DFT results

r2SCAN+D3(BJ) gives the ruthenium oxide RuO4 in C2/c ((100) in-plane biaxial strain of -3%, no out-of-plane cell relaxation) a calculated band gap of 2.5 eV.
Measurements on GeTe2 (phase not stated) find an optical gap of 0.81 eV (film, annealed at 160 °C, partly crystallised, Tauc plot). r2SCAN+D3(BJ) predicts that GeTe2 in P2_1/c (at the lattice parameters of SiTe2) (remark: doubtful: the gap is so narrow that the bands may be crossed or inverted) has a calculated band gap of 0.1 eV.
DFT (r2SCAN) predicts that GeAs2O7 in P63/m has a calculated band gap of 3.5 eV.
hybrid DFT (HSE06) predicts that Ga4AlAs3Sb2 in Imm2 (at p = 0.5 GPa) has a calculated band gap of 1.0 eV.